DFT results

| Formula | Case | Theory | Remark | Encounter complex energy relative to the infinitely separated molecule and glass [eV] |
|---|---|---|---|---|
| hydrogenated a-SiCN containing 39 atom % H (Si36N22C28H54 supercell) | reaction Si-C + H2 → Si-H + H-C of one molecule with one Si-C bond, for cleavage of one typical Si–C bond of length 1.92 Å, Si center bound to 2 N and 2 C, departing C bound to 4 Si, angles at C of 98°, 106° and 108° to the bond | PBE0-D3(BJ) on r²SCAN+rVV10 geometries | not checked against measurements; the glass is a bond-switching model | -0.13 |